majindeite (Mg2Mo3O8), Bi_{Mo}, 1 in 6 by DFT (r2SCAN) (remark: doubtful: the reference from which the result counts may be unsound) -> per-atom volume change ΔV/V0 4.837 %
InGaP2 (space group P-4m2, No. 115), Si_{P} (next to 4 In), 1 in 12 by DFT (r2SCAN) (remark: doubtful: the cell may not be fully relaxed) -> per-atom volume change ΔV/V0 1.088 %
Y3Rh2AuIn3 (space group P-62m, No. 189), Cd_{In}, 11.1% Cd by DFT (r2SCAN) -> per-atom volume change ΔV/V0 -0.009 %